First-principles data

BiSbSTe2 (space group R3m), 2D slab, thickness of 2 layers
functional: PBE+D3(BJ)
remark: doubtful
VBM depth below vacuum: 4.38 eV

PbHgTe2 (space group R3m), sheet, 1 layer
functional: PBE+D3(BJ)
VBM depth below vacuum: 5.21 eV